Computed values

[PBEsol ΔSCF on r2SCAN+rVV10 geometries] uncovered (111) face of iridium, O atom (bonded to C and Ti) of intact adsorbed Ti(OiPr)4, at a coverage of 0.63/nm² (remark: its lab check passed, but had no case like this; a charge-transfer final state, so the main line may lie higher): binding energy of the O 1s photoemission line (zero at the Fermi level, calibrated using one measured line) = 531.44 eV
[r2SCAN+rVV10] Gd-doped antipolar orthorhombic Pbca Hf₀.₅Zr₀.₅O₂ with 12.5% Gd on the cation sites and 3.12% charge-compensating O vacancies on the O sites, on a (001) polar-phase template at -2% epitaxial strain, in its own energetically favored orientation, one Hf₁₄Zr₁₄Gd₄O₆₂ quasirandom configuration (remark: not checked against measurements): energy relative to the polar orthorhombic Pca2_1 film = -32.3 meV per formula unit
[HSE06] α-arsenic triselenide, K_{As}, 4e Wyckoff site, 3 Se neighbours, mean distance 2.42 Å: (0/−2) thermodynamic transition level above the valence band edge = 1.43 eV, (0/−2) thermodynamic transition level below the conduction band edge = 0.61 eV
[HSE06] wurtzite AlN (space group P63mc), Zr on Al's site next to a vacancy of Al, charge -1, spin 1/2, about C1 symmetry, nucleus: Al with 4 N at 1.87 to 1.89 Å, 1.87 Å from the atom with the most spin: Voronoi spin population of the atom = 0.002 electrons, site-projected net spin of s character (PAW sphere) = -0.003 electrons, p-orbital spin population in the atom's PAW sphere = -0.005 electrons, N_d↑ − N_d↓ in the atom's PAW sphere = 0.005 electrons
[a mean-field microkinetic model on r2SCAN+rVV10//rev-vdW-DF2 (worse than guessing on published processes)] thermal ALD of TiSi2 on Si/Ti-terminated C54-TiSi2(131) (axes a < b < c) from TiCpCl3, then SiHCl3, then H2, doses: 10 Pa for 2 s then 100 Pa for 10 s then 100 Pa for 10 s, with 5 s purges (remark: this model missed its lab check; the model has no sink for the precursor's carbon, so any that stays limits growth; some by-products' volatility is assumed; no growth of TiSi2, with solid SiC favoured; that may be false, as this functional puts deposition too far uphill): net Si deposition per ALD cycle at 100 °C = 0.00 atoms/nm², net Ti deposition per ALD cycle at 100 °C = 0.00 atoms/nm², net Si deposition per ALD cycle at 200 °C = 0.00 atoms/nm², net Ti deposition per ALD cycle at 200 °C = 0.00 atoms/nm², net Si deposition per ALD cycle at 300 °C = 0.00 atoms/nm², net Ti deposition per ALD cycle at 300 °C = 0.00 atoms/nm²
[r2SCAN+rVV10] Pca2_1 ZrO₂ (010) slab in vacuum (6 cation layers), polar axis c, 2×1 cell, bare, doped with 1 Al for Zr and 1 interstitial H per 54 Å² cell, dopants in the middle layers (remark: not checked against measurements): mean change on doping in the bond vectors of cation layer 1, counted from the surface, mean of both faces = 0.14 angstrom, mean change on doping in the bond vectors of cation layer 2, counted from the surface, mean of both faces = 0.29 angstrom, mean change on doping in the bond vectors of cation layer 3, counted from the surface, mean of both faces = 0.42 angstrom
[r2SCAN ΔSCF on r2SCAN+rVV10 geometries] clean Si(100)-p(2×2) with buckled dimers, C atom (bonded to 3 H and C; one of 6 alike) of intact adsorbed SiH2(NHtBu)2, at a coverage of 0.42/nm² (remark: its lab check passed, but had no case like this; at best metastable, as a reacted form is lower): binding energy E_b of the carbon 1s level with respect to the vacuum level of the surface without adsorbates (calibrated to one measured line) = 289.62 eV
[r2SCAN+rVV10] amorphous Al₂SiO₅ network, reaction Al-O + H2 → Al-H + H-O of one molecule with one Al-O bond, local geometry of one site picked for low-energy transition and final states: 1.7 Å bond from the attacked Al (4 O ligands) to the leaving O (bound to 2 Al, 126° apart) (remark: barely checked against measurements; a learned potential made the glass; other bonds change too; probably about 0.2 eV too low, to judge by coupled cluster on molecules; the search is unsure in glasses with a metal; the attacked bond doesn't fully break): TS energy (relative to the isolated molecule and bare glass) = 0.74 eV, transition-state energy above the molecule's lowest state beside the bond = 0.79 eV
[TASK] Mo_Al near the a-Al₂O₃/monolayer MoS₂ interface, layer: amorphous Al₂O₃, distance from interface 1: 2.3 Å, bonded atoms: 4 O (remark: one site in one model; one charge is only metastable; the same calculation in HSE06 missed its lab check): CTL (+1/0) referenced to the VBM of single-layer MoS₂ = 2.14 eV
[optB86b-vdW on r2SCAN geometries] ZrB2 (space group P6/mmm), dissolved Ti, rich limits set by the pure elements or spontaneous vacancies, ignoring other compounds (remark: the same calculation in r2SCAN missed its lab check; may not be converged with the cell's size; this route is in doubt): Q (V_Zr mechanism, equilibrium, Zr-rich, from the most stable site) = 11.12 eV, Q (V_Zr mechanism, equilibrium, B-rich, from the most stable site) = 7.96 eV
[HSE06-D3(BJ)//r2SCAN+rVV10] β-ZrF₄(100) decorated with a single ZrF₄ unit, reaction Zr* + 4 F* + HI(g) → ZrF3I(g) + HF(g) at the added Zr atom (originally bonded to 6 F), cell area 1.54 nm² (remark: r2SCAN+rVV10 missed its lab check on which materials etch): ΔE_rxn per atom removed (overall reaction) = 1.87 eV
[r2SCAN] osmium monosilicide (space group #221), free-standing [110] NW (diameter 0.79 nm), wire stoichiometry Os₈Si₈, 16 atoms in the 1D unit cell, temperature 300 K, axial current flow (remark: not checked against measurements; magnetic here, unlike the bulk, perhaps spuriously): G_ball = 5.10 G₀, ballistic conductance normalised to cross-sectional area = 0.808 ×10¹⁵ S/m², per-area ballistic conductance ratio (G/A)/(G/A)_bulk = 1.77, ratio of electrical conductivity to that of the bulk for a common constant relaxation time = 0.999, G↑/(G↑ + G↓) in the ballistic limit (↑ = majority spin) = 41 %
[PBEsol on HSE06 geometries] zinc blende gallium phosphide (space group #216), Ga_{P}, charge -1, spin 1/2, about Cs symmetry, nucleus: Ga with 1 Ga at 2.36 Å and 3 P at 2.36 to 2.40 Å, 2.36 Å from the atom with the most spin, mean of 2 alike: Voronoi spin population of the atom = 0.034 electrons
[r2SCAN] In-Ga-Zn oxide (amorphous, 2:3:1 metal atomic ratio), Ga atom (bonded to 5 O; 3.65 Å from the defect) at interstitial H (charge +1; as a hydroxyl; nearest metals Ga at 2.5 Å, Zn at 2.6 Å, Zn at 2.8 Å, In at 2.9 Å and In at 2.9 Å) (remark: not checked against measurements; a learned potential made the glass; without the cell's charged background, about 0.2 eV higher per unit of positive charge; with the core hole its sign may differ): initial-state ΔBE(Ga 1s) vs. the Ga mean in the defect-free film = 0.24 eV, initial-state Ga 1s core-level binding energy shift relative to the same atom in the defect-free structure = 0.12 eV
[r2SCAN+rVV10//rev-vdW-DF2] Ni(EtCp)2 adsorbed on Al/Ni-terminated NiAl(110) precovered with 1.8 CH3CH(CH2)CH3 per nm², A = 1.64 nm² (remark: the same calculation in rev-vdW-DF2 missed its lab check on clean surfaces; it binds differently on the clean surface): change in adsorbate binding energy from the clean surface (positive = weakened, negative = strengthened) = 0.30 eV
[RPBE//rev-vdW-DF2] reaction MoH2Cp2* → MoHCp2* + H* on Mo/Si-terminated tetragonal MoSi2(110): energy barrier for the surface reaction from the adsorbed initial state = 0.33 eV, apparent activation barrier, referenced to the gas-phase reactant = -0.46 eV